When a Mo-on-Lu antisite in lutetium molybdate (Pbcn) (at the allowed chemical potentials that minimize its formation energy) is calculated with r²SCAN with HSE06 band edges, the formation energy for EF in the middle of the band gap is 0.23 eV. We ran r²SCAN+rVV10 on LiOTl (Pmmn) and found that its E_exfol is 24.6 meV/Å^2, its E_exf per atom is 48 meV atom⁻¹ and its ionisation energy I of the free-standing layer is 4.99 eV. We ran r²SCAN+U on alpha-Cr2O4Sr(201) surface (top layer Sr (out of SrO8), then 8 O (out of SrO8) and Sr2Cr8) and found that its on-site magnetic moment μ of the outermost Cr atoms is 2.32 μ_B. We ran r²SCAN+rVV10 on MgHgSeS (R3m) and found that its enthalpy of formation is -0.88 eV atom⁻¹. We ran HSE06 on the (11-20) surface of Al4B6O15 (R3) (ending in O over B, from the bulk band edges) and found that its ionization potential (IP) is 8.89 eV. We ran r²SCAN on B2Mo2Ta(110) surface (P4/mbm) (top layer Mo, then 2 Ta) and found that its workfunction is 4.70 eV. We ran HSE06 on Ca2OP2Sr2(103) surface (I4/mmm) (top layer a half layer of Sr2Ca, then P, from the bulk band edges) and found that its ionization potential (IP) is 2.17 eV. When a native Sr interstitial in O17P6Sr2 (P2_1) is calculated with r²SCAN with HSE06 band edges (remark: further charges may be stable), the trap level Et − Ev (+2/0) is 3.96 eV and the trap depth Ec − Et (+2/0) is 3.52 eV. We ran r²SCAN on the (010) surface of Y3MgRuIr2Zn2 (Amm2) (ending in Y over Ir) and found that its workfunction is 2.96 eV. When Zr replacing Hf in monoclinic hafnia (P2_1/c) is calculated with HSE06 (remark: shallow levels aren't counted), the maximum stable charge is 0 e and the lowest stable net charge is -1 e. When La on Ca's site in Ca3Al3NbSi2O14 (P321) is calculated with r²SCAN with HSE06 band edges (remark: further charges may be stable), the trap level Et − Ev (+1/0) is 4.23 eV and the trap depth Ec − Et (+1/0) is 1.37 eV. When Ge on Mg's site in CaMg3GeN4 (Cm) (site 2a at 0.34 0 0.54) is calculated with r²SCAN with HSE06 band edges, the unpaired electron count at charge +2 is 0.00, the unpaired electron count at charge +1 is 1 and the unpaired electron count at charge 0 is 0.00. When Ce on Sr's site in Sr3WN4 (Pmn21) (site 4b at 0.24 0.33 0.5) is calculated with r²SCAN with HSE06 band edges (remark: further charges may be stable), the PL band width W(300 K) for electron capture by the +2 state is 0.48 eV. We ran HSE06 on a N-on-S antisite in rhombohedral beta-copper(I) thiocyanate and found that its trap level Et − Ev (0/−1) is 0.70 eV and its trap depth Ec − Et (0/−1) is 2.72 eV. We ran HSE06 on N on O's site in Sn(SO3)2 (P21/c) (site 4e at 0.37 0.65 0.58) and found that its trap level Et − Ev (+1/0) is 1.40 eV, its trap depth Ec − Et (+1/0) is 2.98 eV, its trap level Et − Ev (0/−1) is 2.09 eV and its trap depth Ec − Et (0/−1) is 2.29 eV. We ran r²SCAN with HSE06 band edges on Al replacing Si in silicon oxide phosphate (R-3) (Wyck. 6c, x/a = 0, y/b = 0, z/c = 0.43) (remark: further charges may be stable) and found that its trap level Et − Ev (0/−1) is 1.72 eV and its trap depth Ec − Et (0/−1) is 6.12 eV. When BTO(110) surface (C222_1) (top layer BaO (out of Ba2Ti2O2), then 2 O, BaTi2O (out of Ba2Ti2O2) and 4 O, from the bulk band edges) is calculated with HSE06, the ionization potential (IP) is 5.08 eV. When the Mn–Be complex (Mn(Ga)–Be(i)) in wurtzite gallium nitride (P6_3mc) is calculated with HSE06, the complex binding energy for (Mn(Ga)-Be(i))^••• formed from Mn(Ga)^• + Be(i)^•• (> 0 is attractive) is -0.39 eV, the complex binding energy for (Mn(Ga)-Be(i))^•• formed from Mn(Ga)^× + Be(i)^•• (> 0 is attractive) is 0.44 eV and the complex binding energy for (Mn(Ga)-Be(i))^• formed from Mn(Ga)′ + Be(i)^•• (> 0 is attractive) is 1.33 eV. When a neutral Fe vacancy in FeGeNb (Amm2) (Wyckoff position 4e at (0.5, 0.13, 0.71), Fe-rich limit) is calculated with r²SCAN, the formation energy before relaxation is 1.21 eV and the ΔM_net is 2.9 μ_B. When Ru(i) migration in wurtzite aluminum nitride (q = +1, unpaired electrons: 1) is calculated with r²SCAN (remark: r2SCAN's barrier changed by +0.38 eV from the smaller supercell to the larger, so it may not be converged in the cell's size; The lowest form's or the saddle's largest moves, in the smaller cell and then in HSE06, add up to over 0.8 Å, so HSE06's value is less sure), the migration energy for two-dimensional diffusion in the (0 0 1) plane is 1.58 eV and the activation barrier for 3D migration (upper bound) is 2.47 eV. We ran r²SCAN+rVV10 on BiInTe(100) surface (Pnma) (top layer InTe, then Bi) and found that its outward displacement of the outermost In atoms relative to the slab centre is -0.35 Å and its outward displacement of the outermost Te atoms relative to the slab centre is 0.50 Å. When the (101) surface of Zn2SnSiAs4 (I-4) (ending in Zn over As, from the bulk band edges) is calculated with HSE06, the ionization potential (IP) is 5.22 eV. We ran r²SCAN on the Nb–Si complex (Nb(Zr)–Si(Zr)) in monoclinic zirconium dioxide (remark: some electrons of Nb_Zr–Si_Zr(-2) may be the host's own) and found that its trap level Et − Ev (−1/−2) is 4.03 eV and its trap level Et − Ev (−2/−3) is 4.35 eV. We ran HSE06 on GeRb2S3(001) surface (C2/m) (top layer S, then Rb, from the bulk band edges) and found that its ionization potential (IP) is 5.63 eV.